crystal	system	functional	remark	lowest unoccupied level of the slab (after the step, with any gaseous product gone, relative to vacuum) [eV]
α-cristobalite SiO2(101) with 4.9 F per nm²	etch step (*O)SiF3 + HF(g) → *OH + SiF4(g) (HF breaking the last Si-O back bond; once the site has reacted with 2 HF), 1.63 nm² cell	HSE06-D3(BJ)//r2SCAN+rVV10	-	-2.08
H-Si(111) surface with each top Si atom singly terminated	etch step (*Si)SiI3 + H2O(g) → *SiH + SiI3(OH)(g) (H2O breaking the last Si-Si back bond), lateral cell size: 1.15 nm²	HSE06-D3(BJ)//r2SCAN+rVV10	its k-points omit Γ, so the gap may be too wide	-3.42